Calculated properties

compound  space group  system  functional  remark  result
B$_{4}$P$_{2}$AsSb  No. 115  -  PET-OMAD-S (machine-learned potential)  -  formation energy per atom -0.06 eV per atom
MoCu$_{2}$Au$_{2}$  No. 164  -  EAM (force field)  -  atomic volume 15.3 Å^3/atom
MgAg2GeS4  P-42m  -  PBEsol  without LO-TO splitting  highest optical phonon frequency at Γ 351 cm⁻¹
Y$_{2}$ScGaN$_{4}$  No. 47  on the lattice of Y2ScInN4  r2SCAN  without LO-TO splitting  highest optical phonon frequency at Γ 607 cm⁻¹